First-principles data

When the Te2O5 (001) [P2_1]/BaO2 (110) [I4/mmm] interface is calculated with r²SCAN+rVV10 with HSE06 band edges, the band offset VBM(Te2O5) − VBM(BaO2) is -2.36 eV and the band offset CBM(Te2O5) − CBM(BaO2) is -2.88 eV.
When the Al0.6875Ga0.3125N/Al0.875Ga0.125N heterojunction on a (0001) Al0.6875Ga0.3125N substrate is calculated with HSE06+SOC (remark: this method failed a lab check: barrier for holes), the band offset VBM(Al0.6875Ga0.3125N) − VBM(Al0.875Ga0.125N) is 0.105 eV.